Simulation summary

Within HISS, near-interface O vacancy in Al2O3/Al0.25Ga0.75N(0001) (0.8 Å into the amorphous Al2O3 from interface 1, the Ga face, (0001), of Al0.25Ga0.75N against Al2O3, at a site bonded to 2 Al + 1 Ga, Fermi level at the VBM of Al0.25Ga0.75N, against O2 molecules) (remark: one site in one model; not checked against measurements) is found to have a formation energy (charge +1) of 2.88 eV and a formation energy (charge 0) of 5.73 eV.

CNH on the silicon-terminated (021) surface of C49-phase TiSi2 (lattice parameters a < c < b) was studied in rev-vdW-DF2 (remark: this method missed its lab check), where its formation energy (against CH4(g), NH3(g) and H2(g)) equals 1.66 eV.